Q: What does HSE06+MBD (on r2SCAN+U+rVV10's structures) give for Si2Te in P-1 (scheme: MBD, parts: layers)?
A: The interlayer binding energy at the HSE06+MBD level is 20.5 meV Å⁻².